Within hybrid DFT (HSE06), ordered GaP0.875Sb0.125 [No. 121] (-1.6% biaxial strain in the (001) plane) is found to have a calculated lowest direct bandgap of 1.947 eV.
Within hybrid DFT (HSE06), Au2MgSiSeTe3 [No. 1] is found to have a calculated lowest direct bandgap of 1.727 eV.
Within hybrid DFT (HSE06), the barium hafnium tantalum oxide BaHfTa2O8 [No. 164] is found to have a calculated lowest direct bandgap of 6.374 eV.
Within CAM-B3LYP, CaAl2As2 [R-3m] (+1.8% shear strain between [1-100] and [11-20]) is found to have a calculated lowest direct bandgap of 4.104 eV.
Within HLE17, the silver tin gallium fluoride AgSnGaF6 [No. 143] is found to have a calculated lowest direct bandgap of 5.128 eV.
Sn3As4 [P-43m] was studied in B3PW91, where its calculated lowest direct bandgap equals 1.592 eV.
Within PBE0, Cd3ZnS2Te2 [No. 156] is found to have a calculated lowest direct bandgap of 1.692 eV.
the chromium fluoride CrF6 [No. 148] (+1.5% biaxial strain in the (11-20) plane) was studied in r2SCANh, where its calculated lowest direct bandgap equals 2.777 eV.
C28H24N2O4S4 [P-1] was studied in DD-r2SCANH, where its calculated lowest direct bandgap equals 2.959 eV.
Within hybrid DFT (HSE06), Sr2Cu2ZrSe5 [C2/m] is found to have a calculated lowest direct bandgap of 0.906 eV.
Within DFT (r2SCAN), C4Si [R3m] (-1.2% uniaxial strain along [0001]) is found to have a calculated lowest direct bandgap of 3.670 eV.
Within B3LYP, the sodium barium lanthanum bromide NaBaLaBr6 [No. 143] is found to have a calculated lowest direct bandgap of 5.228 eV.
Experiment gives As2S3 (phase not stated) a smallest direct gap of 2.9 eV (single crystal, 10 K, strong direct-transition edge, optical absorption). Within HSE06+D3, As2S3 [No. 2] is found to have a calculated lowest direct bandgap of 3.052 eV.
the indium gallium aluminum phosphide In4Ga2AlP7 [No. 160] (-0.5% uniaxial strain along [1-100]) was studied in DFT-PBEsol, where its calculated lowest direct bandgap equals 0.708 eV.
Cu2Sc2SiGeSe8 [No. 5] was studied in vdW-DF2, where its calculated lowest direct bandgap equals 1.203 eV.
the yttrium nickel tantalum oxide YNi2TaO6 [No. 146] (on the lattice of ScNi2TaO6) was studied in hybrid DFT (HSE06), where its calculated lowest direct bandgap equals 4.807 eV, its VRH shear modulus G equals 74.08 GPa, its Young's modulus (Voigt–Reuss–Hill average) equals 198.8 GPa, its C11 equals 323.2 GPa, its C12 equals 186.9 GPa and its C13 equals 156.3 GPa.